Simulation summary

Q: What does r2SCAN+rVV10 give for the reaction [C4H12NSi]* + Ru(tmm)(CO)3 → [C4H12NSi]Ru(tmm)(CO)2* + CO (Ru(tmm)(CO)3 = tricarbonyl(trimethylenemethane)ruthenium) at a full inhibitor layer of bis(dimethylamino)dimethylsilane (bound by SiMe2(NMe2)2 + H* → SiC4H12N* + C2H7N; 1.4 per nm²), less one molecule per cell, on Cu native-oxide surrogate, Cu2O(100) with 5.6 bridging OH per square nanometer (in-plane cell area 1.43 nm²) (remark: an unconfirmed saddle)?
A: The TS bond length of the reacting Ru–N pair is 2.90 angstrom and the TS bond length of the reacting Ru–C pair is 2.67 angstrom.

Task: estimate the r2SCAN+rVV10 result for the reaction Ru(tmm)(CO)3 → Ru(tmm)(CO)2* + CO (Ru(tmm)(CO)3 = tricarbonyl(trimethylenemethane)ruthenium) at a full inhibitor layer of hexafluoroacetylacetone (enol) (bound by Hhfac + NH2* → C5HO2F6* + NH3; 1.7 per nm²), less one molecule per cell, on amorphous Si3N4 with 4.3 NH2 and 4.3 NH per 100 Å² of surface (in-plane cell area 1.16 nm²) (remark: an unconfirmed saddle; one patch of a glass that a learned potential made; the slab has a lower form).
Answer: TS bond length of the reacting Ru–N pair 2.79 angstrom and TS bond length of the reacting Ru–C pair 2.65 angstrom

Q: What does r2SCAN+rVV10 give for the reaction Ru(EtCp)(NC4H4) → Ru(EtCp)* + NC4H4* (Ru(EtCp)(NC4H4) = (ethylcyclopentadienyl)(pyrrolyl)ruthenium) at a full inhibitor layer of acetylacetone (enol) (bound by Hacac → C5H7O2* + ½ H2; 2.5 per nm²), less one molecule per cell, on clean Ru(0001) (in-plane cell area 1.57 nm²) (remark: the inhibitors move aside, over an unknown barrier)?
A: The TS bond length of the reacting Ru–N pair is 3.11 angstrom, the shortest reacting Ru–C distance at the TS (of 5) is 2.92 angstrom, the d(Ru–C)_TS, longest of 5 reacting pairs is 4.38 angstrom and the interatomic distance of the reacting Ru–Ru pair in the TS geometry is 2.76 angstrom.

Q: What does r2SCAN+rVV10 give for the reaction [C2H2N3]* + Ru(tmm)(CO)3 → [C2H2N3]Ru(tmm)(CO)2* + CO (Ru(tmm)(CO)3 = tricarbonyl(trimethylenemethane)ruthenium) at a full inhibitor layer of 1,2,4-triazole (bound by triazole + OH* → C2H2N3* + H2O; 3.4 per nm²) on a-SiO2 with an OH site density of 4.1 sites/nm² (in-plane cell area 1.45 nm²) (remark: an unconfirmed saddle; one patch of a glass that a learned potential made; the slab has a lower form)?
A: The TS bond length of the reacting Ru–N pair is 2.74 angstrom and the TS bond length of the reacting Ru–C pair is 2.58 angstrom.

Q: What does r2SCAN+rVV10 give for the reaction [C6H7N]* + Ru(tmm)(CO)3 → [C6H7N]Ru(tmm)(CO)2* + CO (Ru(tmm)(CO)3 = tricarbonyl(trimethylenemethane)ruthenium) at a full inhibitor layer of aniline (bound by aniline → aniline*; 1.8 per nm²) on clean Pt(111) (in-plane cell area 1.67 nm²) (remark: a spectator ligand has slipped on or left its metal; an unconfirmed saddle)?
A: The TS bond length of the reacting Ru–N pair is 2.40 angstrom and the TS bond length of the reacting Ru–C pair is 2.17 angstrom.